With ωB97X-D3(BJ), we obtain for the reactant complex (RC) of the protolysis WBr5(g) + N2H4(g) → W(NH2NH)Br4(g) + HBr(g) (in the doublet electronic state) a W-Br bond length (bond that breaks during the reaction) of 2.46 Å, a MBO of the W–Br bond that breaks in the reaction of 1.06, a H-N bond length (bond that breaks during the reaction) of 1.02 Å, a MBO of the H–N bond that breaks in the reaction of 0.98, a W–N distance (bond formed in the reaction) of 2.31 Å and a bond order (Mayer) of the W–N bond formed on going from reactants to products of 0.57. With ωB97X-D3(BJ), we obtain for the encounter complex for gas-phase conversion of WHBr4 and AlH3 into WH2Br3 and AlH2Br by ligand exchange (in the doublet electronic state) a W-Br bond length (bond that breaks during the reaction) of 2.44 Å, a MBO of the W–Br bond that breaks in the reaction of 1.17, an Al-H bond length (bond that breaks during the reaction) of 1.74 Å, a MBO of the Al–H bond that breaks in the reaction of 0.36, a W–H distance (bond formed in the reaction) of 1.80 Å and a bond order (Mayer) of the W–H bond formed on going from reactants to products of 0.53.